crystal	system	functional	remark	thermochemical threshold at 0 K [eV]
the gas-phase dissociative ionization e⁻ + GeF2(OH) → GeF(OH) + F⁺ + 2 e⁻	-	B2GP-PLYP-D3(BJ)//ωB97X-D3(BJ)	not checked against measurements	20.31
gas-phase dissociative ionization e⁻ + MoOCl(OMe) → MoCl(OMe) + O⁺ + 2 e⁻	-	CCSD(T)//ωB97X-D3(BJ)	not checked against measurements; some of this molecule's thresholds have a large triples correction	20.34
neutral loss of CO on electron ionization of gaseous MnBr(CO)$_{4}$ (products: MnBr(CO)$_{3}$⁺ + CO + 2 e⁻)	-	ωB97M-V//ωB97X-D3(BJ)	not checked against measurements; far from the other functionals	7.69
F-atom loss on electron ionization of gaseous C$_{2}$F$_{3}$I (products: CF$_{2}$CI⁺ + F + 2 e⁻)	parent molecule: trifluoroiodoethylene	ωB97M-V//ωB97X-D3(BJ)	-	13.76
the gas-phase dissociative electron attachment e⁻ + Si2H5(NiPr2) → SiH3SiH2NCH(CH3)2 + iPr⁻	parent molecule: (diisopropylamino)disilane	CCSD(T)//ωB97X-D3(BJ)	not checked against measurements	3.72
the gas-phase dissociative ionization e⁻ + BH(NEt2) → BH⁺ + NEt2 + 2 e⁻	-	B2GP-PLYP-D3(BJ)//ωB97X-D3(BJ)	not checked against measurements	14.22
the gas-phase dissociative ionization e⁻ + Ta(iPr)F4 → TaF4 + iPr⁺ + 2 e⁻	-	PBE0-D3(BJ)//ωB97X-D3(BJ)	not checked against measurements	10.00
NH$_{2}$⁻ formation from gaseous Cu(NH$_{2}$)$_{2}$ by electron-induced ion-pair dissociation, leaving Cu(NH$_{2}$)⁺	-	ωB97M-V//ωB97X-D3(BJ)	not checked against measurements; the double hybrid and the other functionals disagree	9.86
the gas-phase dissociative electron attachment e⁻ + SiH3(hmds) → SiH2(hmds) + H⁻	hmds: bis(trimethylsilyl)amido	PBE0-D3(BJ)//ωB97X-D3(BJ)	not checked against measurements	3.07
gas-phase dissociative electron attachment e⁻ + TaF4(NHMe) → TaF3(NHMe)⁻ + F	-	PBE0-D3(BJ)//ωB97X-D3(BJ)	not checked against measurements	4.88
the gas-phase dissociative electron attachment e⁻ + GaMe2(SiCl3) → GaMe(SiCl3) + CH3⁻	-	B2GP-PLYP-D3(BJ)//ωB97X-D3(BJ)	not checked against measurements	3.16
gas-phase dissociative electron attachment e⁻ + Zr(NMe2)2 → Zr(NMe2)⁻ + NMe2	-	r2SCAN-D4//ωB97X-D3(BJ)	not checked against measurements; a ground state's spin is unsure	3.25